{"formula": "Ge(100)-(2×1):H with H–Ge–Ge–H dimers", "case": "C atom (in C9H17N2Zr; bonded to H, 2 C and Zr; one of 5 alike) of the adsorbed product of the step Ge-H* + ZrCp(NMe2)3 → Ge-Zr(C5H5)(NMe2)2* + HNMe2, surface concentration Γ = 0.78 nm⁻²", "xc": "r2SCAN ΔSCF on r2SCAN+rVV10 geometries", "remark": "its lab check passed, but had no case like this; the product may have lower forms", "EB(C 1s) (adsorbate-free surface E_vac = 0, calibrated to one experimental line) [eV]": 289.65}
{"formula": "amorphous gallium zinc oxide with an atomic Ga:Zn ratio of 5:1", "case": "O atom (bonded to 3 Ga at 1.83 to 2.05 Å), defect-free, melt-quenched sample 6", "xc": "LAK on r2SCAN geometries", "remark": "such values missed their lab check; a learned potential made the glass", "¹⁷O C_Q [MHz]": 5.44}
{"formula": "zinc-blende GaAs", "sg": "F-43m", "case": "Cl on As's site, net spin 0 μB at charge +2 and 1 μB at charge +1", "xc": "hybrid DFT (HSE06)", "remark": "one charge is never the lowest (negative U)", "(+2/+1) defect level above the top of the valence band [eV]": 1.28, "(+2/+1) defect level below the bottom of the conduction band [eV]": 0.07}
{"formula": "interstitial O in amorphous InGaZnO4 (cooled at 270 K/ps)", "case": "at a site where it rests at charge 0 as a peroxide ion, with O bonded to In at 2.15 Å, In at 2.21 Å, Zn at 2.36 Å, and O bonded to Zn at 1.99 Å, Zn at 2.12 Å", "xc": "HISS", "remark": "a learned potential made the glass; not checked against measurements, and a related check on crystals missed; one site in one model", "(0/-2) defect level below the bottom of the conduction band [eV]": 1.26, "(0/-2) defect level above the top of the valence band [eV]": 2.16}